{"formula": "Mg2PCl", "sg": "P3m1", "case": "(11-20) surface, 9.9 Å film", "xc": "TPSS", "ionization potential [eV]": 5.1}
{"formula": "GaBP2", "sg": "R3m, #160", "case": "Sn_P (next to 3 B and 1 Ga), biaxially strained by +1.6% in the (0001) plane ({111} in cubic notation), substituted fraction 1/14", "xc": "r²SCAN", "calculated widest gap near the Fermi level [eV]": 0.883, "calculated gap between filled and empty levels [eV]": 0.000}
{"formula": "Au", "sg": "Fm-3m, #225", "case": "(110) surface plane, 22.9-Å-thick slab", "xc": "r²SCAN", "surface energy [J/m²]": 1.1, "experiment": "Au (fcc, Fm-3m): mean surface energy 1.4 J/m²"}
{"formula": "Ge2Bi3SbTe8", "sg": "Pm", "case": "sheet, 2 layers", "xc": "rev-vdW-DF2", "mean distance to the nearest neighbour [Å]": 3.015, "height between the outermost atoms [Å]": 24.86, "mean spacing of the layers [Å]": 13.83}
{"formula": "RuCoAl4", "sg": "R-3m, #166", "case": "(11-20) surface plane, 6.1-Å-thick slab", "xc": "GGA-PBEsol", "calculated band gap [eV]": 0.0}
{"formula": "SnGe3", "sg": "C2/m, #12", "case": "(001) surface plane, film thickness: 21.4 Å, termination: H", "xc": "GGA-PBEsol", "work function [eV]": 4.3}
{"formula": "Bi2Sb2TeSe5", "case": "ultrathin sheet", "xc": "LAK", "ionization potential [eV]": 5.8}
{"formula": "Na4TiSnO6", "sg": "C2", "xc": "GGA-PBEsol", "energy of formation [eV per atom]": -2.1}
{"formula": "PbSnSeTe", "sg": "R3m, #160", "xc": "revTPSS", "calculated widest gap near the Fermi level [eV]": 0.272, "calculated gap between filled and empty levels [eV]": 0.272}
{"formula": "Li2Si2O5", "sg": "P2", "xc": "GGA-PBE", "calculated widest gap near the Fermi level [eV]": 5.194, "calculated gap between filled and empty levels [eV]": 5.194}
{"formula": "Li6SbAs", "sg": "R-3m, #166", "case": "neutral V_Sb, 32 atoms/cell", "xc": "GGA-PBEsol", "mean outward shift of the defect site's first shell of neighbours [Å]": 0.038, "largest shift of a host atom [Å]": 0.227}
{"formula": "Y2Re4Si2BC", "sg": "C2/m, #12", "xc": "RPBE", "density of states within about 0.4 eV of the Fermi level [states/eV per atom]": 0.483}
{"formula": "gray antimony (Sb)", "case": "(10-11) surface plane, 10.8-Å-thick slab", "xc": "PBE+D3(BJ)", "remark": "doubtful", "work function [eV]": 4.6, "experiment": "Sb (R-3m): work function 4.63 eV"}
{"formula": "Ni4FePt3", "sg": "I4/mmm, #139", "xc": "GGA-PBEsol", "energy of formation [eV per atom]": -0.1}
{"formula": "WMoN2", "sg": "P63/mmc, #194", "case": "neutral V_W, 32 atoms/cell", "xc": "optB88-vdW", "density of states within about 0.4 eV of the Fermi level [states/eV per atom]": 0.367}
{"formula": "CdMgO2", "sg": "R-3m, #166", "case": "(10-10) surface plane, 4.5-Å-thick slab", "xc": "GGA-PBEsol", "mean distance to the nearest neighbour [Å]": 2.007, "distance between the film's outermost nuclei [Å]": 4.639, "shortest distance between two atoms [Å]": 1.853}
{"formula": "SnPt2Se6", "sg": "P-3m1, #164", "xc": "rev-vdW-DF2", "density of states within about 0.4 eV of the Fermi level [states/eV per atom]": 0.221}
{"formula": "ZnO", "sg": "Pm-3n, #223", "xc": "HSE06@PBE", "calculated band gap [eV]": 2.7, "experiment": "ZnO (phase not stated): band gap 3.4 eV (intrinsic, undoped)"}
{"formula": "GeO2", "case": "(001)-oriented film, thickness ≈ 7 Å, Ti substituted for the outermost Ge", "xc": "GGA-PBE", "mean distance to the nearest neighbour [Å]": 1.872, "height between the outermost atoms [Å]": 5.889, "distance from a replaced site to the nearest atom of the rest of the film [Å]": 1.845}
{"formula": "NiAs-type PtBi", "case": "(11-20) surface plane, 4.3-Å-thick slab", "xc": "DFT-LDA", "mean distance to the nearest neighbour [Å]": 2.690, "distance between the film's outermost nuclei [Å]": 2.715, "shortest distance between two atoms [Å]": 2.690}
{"formula": "Hf3Zr2N5", "sg": "R-3m, #166", "case": "neutral V_Zr, relative to the pure elements, supercell of 30 atoms", "xc": "optB88-vdW", "remark": "doubtful: it includes the strain energy of another functional's geometry", "defect formation energy [eV]": 2.5}
{"formula": "Zn2HfSnO6", "sg": "R3, #146", "case": "Au_Zn (site 2 of 2), with 25% gold", "xc": "GGA-PBEsol", "lattice constant a [Å]": 5.351, "lattice constant c [Å]": 14.36, "mean distance from the doped site to its 3 nearest neighbours [Å]": 2.134, "change in volume per atom [%]": 3.201}
{"formula": "Ga2TeSe", "sg": "P-6m2, #187", "xc": "SCAN", "remark": "doubtful: it includes the strain energy of another functional's geometry", "energy of formation [eV per atom]": -0.5}
{"formula": "MoB4", "sg": "Immm, #71", "case": "(110) surface plane, 10.1-Å-thick slab", "xc": "GGA-PBEsol", "mean distance to the nearest neighbour [Å]": 1.830, "distance between the film's outermost nuclei [Å]": 8.166, "shortest distance between two atoms [Å]": 1.675}
{"formula": "stranskiite (CuZn2As2O8)", "xc": "PBE+D3(BJ)", "largest spin moment on one atom [μB]": 0.704}
{"formula": "Bi3SbSe2Te4", "sg": "Cm", "xc": "DFT-LDA", "remark": "doubtful: it includes the strain energy of another functional's geometry", "energy of formation [eV per atom]": -0.2}
{"formula": "Mg3Sn2SiN6", "sg": "P31m, #157", "xc": "GGA-PBE", "bulk modulus [GPa]": 126}
{"formula": "InTe", "sg": "R3m, #160", "case": "ultrathin sheet, 1L", "xc": "SCAN", "electron affinity [eV]": 3.8}
{"formula": "SnSi3", "sg": "P3m1, #156", "case": "(11-20) surface plane, film thickness: 8.0 Å, termination: H", "xc": "GGA-PBEsol", "surface energy relative to the bulk and H2 molecules [J/m²]": 0.133}
{"formula": "Tc2Al", "sg": "I4/mmm, #139", "case": "neutral V_Al, Al-rich limit, 27-atom supercell", "xc": "PET-OMAD-S (machine-learned potential)", "defect formation energy [eV]": 3.3}
{"formula": "In2Ga2SSe3", "sg": "Cm, #8", "case": "ultrathin sheet, 1L", "xc": "r2SCAN+D3(BJ)", "remark": "doubtful", "ionization potential [eV]": 6.4}
{"formula": "Al2PbGeI2", "sg": "P3m1, #156", "case": "ultrathin sheet, 2 monolayers", "xc": "PBE+D3(BJ)", "mean distance to the nearest neighbour [Å]": 2.831, "height between the outermost atoms [Å]": 20.63, "mean spacing of the layers [Å]": 12.02}